When TlScF6 (R-3) (+3.6% uniaxial strain along [0001]) is calculated with TM, the energy relative to the unstrained structure is 2.367 meV/atom and the stress along the uniaxial loading direction (positive for tension) is 1.658 GPa. When tetragonal Cr1 Cu1 Ga2 Rh4 (P4/mmm, No. 123) (at a pressure of 7.5 GPa) is calculated with hybrid DFT (HSE06), the density of states N(E) averaged over approximately EF ± 0.4 eV is 0.255 states/eV per atom and the largest local magnetic moment (spin contribution) is 2.958 Bohr magnetons. We ran hybrid DFT (HSE06) on cubic Ni1 Pt7 (Fm-3m, No. 225) (ε_biax = +2% in the (001) plane) and found that its lowest ω_opt(Γ) (< 0 if imaginary) is 68.86 1/cm. We ran HSE06+D3(BJ) on trigonal Pt1 S6 Se2 Sn3 (P3m1, No. 156) (uniaxial strain ∥ [11-20]: +2.4%) and found that its calculated lowest direct band-gap energy E_dir is 1.967 eV.